DFT results

Si(110) surface with H termination, reaction PH3(g) + H* → PH2* + H2(g) (exchange with a surface group; the two bonds swap partners) at a surface Si atom, slab model with a 1.25 nm² lateral cell by r2SCAN+rVV10 => P-Si internuclear distance across the new bond in the optimized product structure 2.28 angstrom